DFT results

r2SCAN meta-GGA predicts that neutral selenium on the gold site in Cs5AuO2Se (space group P4/mmm, no. 123) (36-atom cell) has a mean outward relaxation of the nearest neighbours around the defect of 0.015 Å and a maximum host-atom displacement Δr_max of 0.042 Å. DFT (PBEsol) gives the (100) surface of Co6Pd (space group I4/mmm) (5.1 Å film) (remark: doubtful: the cells may differ in a second way, such as a distortion that only some of them made, so their differences needn't come from the stated change) an E_surf of 2.61 J m⁻². HSE06 hybrid DFT gives aluminum incorporated on the mercury sublattice in HgSbTeI (space group Cm, no. 8) (1 in 6) (remark: doubtful: it includes the strain energy of another functional's geometry) a substitution energy E_sub of 0.37 eV. LAK gives the CdSn5Se6(010) surface (space group C2/m, no. 12) (18.8 Å film) a calculated VBM–CBM gap of 0.33 eV. r2SCAN meta-GGA gives the (101) surface of Y3CBi (space group P4/mbm) (7.9 Å film) a D(E) averaged from about 0.2 eV below to about 0.2 eV above EF of 0.701 states/eV per atom. r2SCAN+rVV10 predicts that Fe substituting for Pd in KNaPdSe2 (space group Cmc21) (1 in 6) has a substitution energy E_sub of 0.59 eV. r2SCAN meta-GGA predicts that silver incorporated on the gold sublattice (site 2 of 2) in Au3O4 (space group P21/c, no. 14) (1 in 12) has a D(E) averaged from about 0.4 eV below to about 0.4 eV above EF of 0.318 states/eV per atom. r2SCAN meta-GGA predicts that a neutral Mo-on-Ag antisite in Mo7Ag (space group C2/m) (32-atom cell) (remark: doubtful: the result may have an error that comes from the set-up or the analysis) has a mean outward relaxation of the nearest neighbours around the defect of -0.014 Å. revTPSS predicts that germanium incorporated on the oxygen sublattice in lime (calcium oxide) (12.5% Ge) (remark: doubtful) has a calculated width of the largest electronic gap close to EF of 0.785 eV. Experimentally, undoped CaO (rocksalt, Fm-3m) has a band gap of 6.9 eV. DFT (PBEsol) predicts that the BaMoFeP2(100) surface (space group I-4m2, no. 119) (5.8 Å film) has a work function φ of 3.69 eV. HSE06 hybrid DFT gives the (110) surface of RuPdGa2 (space group Fm-3m) (4.3 Å film) a work function φ of 4.62 eV. PET-OMat-S (machine-learned potential) predicts that As substituting for P in Ta4CoP (space group P4/mcc) (1 in 4) has a substitution energy E_sub of 1.22 eV. DFT-LDA gives CaMgLa2 (space group P4/mmm, no. 123) a D(E) averaged from about 0.2 eV below to about 0.2 eV above EF of 1.161 states/eV per atom and a Fermi-surface average of vF of 2.450 10⁵ m/s. LDA (VWN) predicts that a neutral tantalum vacancy in Ta2NbRu (space group Fm-3m, no. 225) (32-atom cell) has a D(E) averaged from about 0.4 eV below to about 0.4 eV above EF of 0.778 states/eV per atom. r2SCAN meta-GGA gives Cd2Hg2SeTe3 (space group Cm) a volume per atom of 33.9 Å³/atom. DFT (PBEsol) gives Mo substituting for Ti in Ti2CrZn (space group P4/mmm) (1 in 16) a substitution energy E_sub of 0.31 eV.